Computed values

crystal, case, method, remark, total energy referenced to the bulk rutile structure (space group P42/mnm) [meV per cation], "relative energy of the corresponding bulk phase (bulk rutile, P42/mnm, taken as zero) [meV per cation]"
isolated TiO2(100) slab of 4 cation layers cleaved from bulk anatase (I41/amd), bare, r2SCAN+rVV10, not checked against measurements; these methods wrongly put other TiO2 phases below rutile, 503.0, -4.3